First-principles data

compound	symmetry	system	functional	remark	conduction-band effective mass [m_e]	lab value
W2Mo2TeS3Se4	Pm	-	optB88-vdW	doubtful	0.66	-
Cs6KRbBr4I4	C2/m	-	PBEsol+D3(BJ)	-	0.33	-
alpha-GeSe	Pnma	sheet, 3 layers	RPBE	doubtful	0.16	-
Mg2TiSn3O10	Cm	-	DFT-LDA	-	0.46	-
ZrSi4GeN8	I-4	-	RPBE	-	0.48	-
SnSi2Ge3N8	Pm	-	r²SCAN	-	0.31	-
Sb6SSe2Te6	Cm	-	r2SCAN+D3(BJ)	-	0.20	-
Be4Zn6Se3STe6	Pm	-	GGA-PBE	-	0.14	-
WSSe	R3m	2D form, thickness of 2 layers	PBE+D3(BJ)	doubtful	0.68	-
Ga4N3Cl3	Cm	-	DFT-LDA	-	0.28	-
GeSnSiN4	Pm	-	GLLB-SC	-	0.29	-
GeBiSbTe4	P2_1/m	-	rev-vdW-DF2	-	0.12	-
Sr2SnTiO6	Fm-3m	-	WC	doubtful	0.78	-
ordered GaSe0.5S0.5	P3m1	-	PBE+D3(BJ)	-	0.15	-
PbSi3C4	P3m1	-	GLLB-SC	-	0.36	-
SnGe3O8	C2/m	-	GGA-PBEsol	-	0.21	-
PbHgTe2	R3m	sheet, 1 layer	optB86b-vdW	-	0.05	-
Mg6AsP2Br3	R32	-	GGA-PBE	-	0.22	-
Sr4Se3S	Pm-3m	-	LAK	-	0.42	-
ordered Cs0.5Rb0.5H	R-3m	-	GGA-PBEsol	doubtful	0.46	-
Al4AsP2Sb	Amm2	-	GGA-PBE	-	0.28	-
NaLiCu2TiSe4	P-42m	-	GGA-PBE	-	1.39	-
3R-molybdenum disulphide	-	-	r2SCAN+D3(BJ)	doubtful	0.66	MoS2 (P63/mmc): electron mass = 0.85 m_e (approximate, electron-doped surface layer, density of order 1e13 cm-2, ARPES)
Cs4Te5Se	Cm	-	revPBE	-	0.44	-